Calculated properties

Q: What does DFT-HSE06 give for the O(N)–Si(Al) pair in 2H-aluminum nitride (charge +1, spin 1/2, about Cs symmetry, nucleus: O with 3 Al at 1.82 Å, part of the defect, 2.6 Å from the atom with the most spin) (remark: this charge is never the stable one)?
A: The ¹⁷O isotropic hyperfine coupling constant is -154 MHz, the ¹⁷O dipolar hyperfine coupling T (A∥ = a_iso + 2T) is -19.6 MHz, the nuclear quadrupole coupling constant of ¹⁷O is 3.11 MHz, the ηQ is 0.05, the spin density integrated over the atom's Voronoi cell is 0.156 electrons and the site-projected net spin of s character (PAW sphere) is 0.017 electrons.

Task: estimate the r2SCAN+rVV10 result for the band of the torsion of OH bonded to Si (one mode per cell) at the reacting site after the step O-SiMe3* + ZrCp(NMe2)3 → O-Zr(C5H5)(NMe2)2* + SiMe3(NMe2) (earlier: SiMe3(NMe2) binds at O-H and loses NMe2 as HNMe2) on OH-terminated α-cristobalite SiO2(101) with 4.9 single Si-OH groups per nm² (1.6 nm² cell) (remark: such values missed their lab check in r2SCAN+rVV10; the product may have lower forms).
Answer: harmonic vibrational frequency 1020 cm-1 and harmonic wavenumber with deuterium substituted for hydrogen 728 cm-1

Task: estimate the transition-state theory with Eckart tunneling on PBE0-D3(BJ)//ωB97X-D3(BJ) result for the gas-phase protolysis Pt(CH3)3Cp + HCOOH → Pt(HCOO)(CH3)3 + CpH (remark: the same calculation in ωB97M-V missed its lab check on rates; part of the path wasn't followed, so the barrier may be higher).
Answer: log10 of the high-pressure-limit rate constant (cm³ molecule⁻¹ s⁻¹) at 100 °C -24.0, log10 of the high-pressure-limit rate constant (cm³ molecule⁻¹ s⁻¹) at 200 °C -22.2, log10 of the high-pressure-limit rate constant (cm³ molecule⁻¹ s⁻¹) at 300 °C -20.9 and log10 of the high-pressure-limit rate constant (cm³ molecule⁻¹ s⁻¹) at 400 °C -20.0

Task: estimate the DD-r2SCAN result for the In(Ga)–v(Ga) pair in hexagonal gallium nitride (net spin 2 μB at charge +1 and 3 μB at charge 0) (remark: the same atoms are lower as another defect; may be a broken-symmetry spin state; the spin is unsure; the carrier changes its orbital on the way; such barriers missed their lab check, and real ones can be far lower).
Answer: ΔEb for hole capture, q = 0 (classical, from potential energy curves along the configuration coordinate) 0.08 eV and Marcus activation energy for hole capture by the defect in charge state 0 0.13 eV

Task: estimate the PW6B95-D3(BJ)//ωB97X-D3(BJ) result for the pre-reaction complex of the gas-phase addition MoO2Br2 + HCOOH → MoO(HCOO)(OH)Br2 (singlet) (remark: not checked against measurements).
Answer: relative enthalpy at 298 K (vs. separated reactants) -42.8 kJ/mol

Q: What does r2SCAN with HSE06 band edges give for a Pb(Cu) center in cuprite (cuprous oxide)?
A: The highest stable charge state is 1 e and the lowest stable charge state is -1 e.

Task: estimate the ωB97M-V/SMD//B3LYP-D4 result for the aqueous Si(OH)3-OSi(OSiH3)3 + HF2⁻ reaction (Si–O cleavage, SiO2 cluster model) (3 further explicit waters, etchant at 1 mol/L, associative path) (remark: this method missed its lab check).
Answer: electronic energy of the reactant complex relative to the isolated reactants -62.1 kJ/mol, electronic energy of TS1 (Si–F bond formation and H transfer) relative to the separated reactants -41.9 kJ/mol, ΔEel (separated reactants → INT1 adduct) -61.0 kJ/mol, second-step (H transfer) transition-state electronic energy relative to the reactants at infinite separation -50.0 kJ/mol, electronic energy of the second intermediate (adduct) relative to the isolated reactants -55.4 kJ/mol and third-step (Si–O bond scission) transition-state electronic energy relative to the reactants at infinite separation -41.5 kJ/mol

Q: What does DD-r2SCAN give for the Hf(Ga)–v(O) pair in monoclinic gallium oxide (on the Ga site with 6 O neighbours at a mean 2.00 Å and the O site with 4 Ga neighbours at a mean 2.01 Å, net spin 1 μB at charge +2 and 0 μB at charge +1, in a metastable form at charge +2 and +1) (remark: one charge is never the lowest (negative U); the pair isn't bound at some charges; such values missed their lab check)?
A: The photon energy of vertical emission on electron capture at charge +2, if radiative is 1.16 eV and the vertical absorption energy for exciting an electron from the defect at charge +1 to the conduction band is 3.76 eV.

Q: What does DD-RSH-CAM give for a Ge(Al) center in cubic ordered In0.25Al0.75P in No. 215 (an ordered alloy) (remark: a lower state may be missing; a further charge may be stable; this method missed its lab check)?
A: The highest stable charge state is 1 e.

Q: What does rev-vdW-DF2//r2SCAN+rVV10 give for clean GaAs(110) with adsorbed N2 (coverage 0.74 per nm², intact) (remark: the same calculation in r2SCAN+rVV10 missed its lab check)?
A: The ΔE_ads (negative means binding) is -0.13 eV.

Task: estimate the optB88-vdW//rev-vdW-DF2 result for SiH3Cl on Ru/Si-terminated CsCl-type RuSi(110) precovered with 7.2 Cl atoms per square nanometre (0.97 nm² cell) (remark: the same calculation in rev-vdW-DF2 missed its lab check on clean surfaces; the layer rearranges into a higher form than its reference, and a lower one may exist; an adsorbed state may be short-lived; it may split as it lands).
Answer: change in adsorption energy relative to the clean surface (positive = weaker binding) 0.75 eV

Q: What does HSE06 on r2SCAN+rVV10 geometries give for tetragonal (P42/nmc) Hf0.25Zr0.75O2 with Y on 6.25% of the cation sites and compensating vacancies on 1.56% of the O sites (stress-free, one quasi-random Zr23Hf7Y2O63 cell) (remark: not checked against measurements)?
A: The offset of the highest occupied level from that of the polar Pca2_1 phase, aligned at the anions is -0.13 eV and the conduction-band offset relative to the polar Pca21 phase (anion-aligned) is 0.68 eV.

Task: estimate the PBEsol on r2SCAN+rVV10 geometries result for the short-circuited TiB2(0001)/Pca2_1-HfO2(001)/TiB2(0001) heterostructure with each electrode terminated by its Ti plane (8 cation planes thick, AlB2-type TiB2 strained to fit the film, abrupt single-domain model, polarization counted from cubic fluorite) (remark: not checked against measurements).
Answer: out-of-plane electric field E_film (negative if opposed to the polarization P) -1.9 MV/cm

Task: estimate the binary-encounter-Bethe (BEB) theory on G0W0 levels//ωB97X-D3(BJ) result for gaseous RhCp(CO)(SMe2) (name: carbonyl(cyclopentadienyl)(dimethyl sulfide)rhodium) (remark: not checked against measurements).
Answer: total ionisation cross section σ_ion for 50 eV electrons 32.2 Å², total ionisation cross section σ_ion for 70 eV electrons 33.7 Å², total ionisation cross section σ_ion for 100 eV electrons 32.7 Å², total ionisation cross section σ_ion for 200 eV electrons 25.9 Å², total ionisation cross section σ_ion for 500 eV electrons 15.2 Å² and total ionisation cross section σ_ion for 1000 eV electrons 9.22 Å²

Q: What does LAK with a full core hole on r2SCAN geometries give for an O atom (neighbours Ga at 1.88 Å (which has 4 O), Zn at 1.94 Å (4 O), Zn at 2.00 Å (4 O), Zn at 2.01 Å (4 O)) in amorphous oxide of Ga and Zn in the atomic ratio 1:5 (defect-free, quenched sample 7, 1 eV broadening, energy scale calibrated to ZnO's measured peak) (remark: such values missed their lab check; a learned potential made the glass)?
A: The onset energy of the oxygen K-edge NEXAFS spectrum at the 0.25 Mb level is 532.87 eV, the O K-edge absorption centroid position in the 528–548 eV window is 538.62 eV and the photon energy hν of the single maximum in the O K-edge photoabsorption cross-section is 536.6 eV.

Q: What does PBEsol on HSE06 geometries give for a Ta(Si) center in 4H-silicon carbide in No. 186 (4H polytype, charge 0, spin 1/2, on the quasi-cubic site of Si, about C1 symmetry, nucleus: Si with 4 C at 1.85 to 1.89 Å, 3.15 Å from the atom with the most spin, mean of 2 alike) (remark: not fully relaxed; the isotropic part lacks core polarization)?
A: The ²⁹Si isotropic hyperfine coupling constant is -68.4 MHz and the anisotropic HF interaction constant b for ²⁹Si (defined by A∥ = a + 2b) is -2.49 MHz.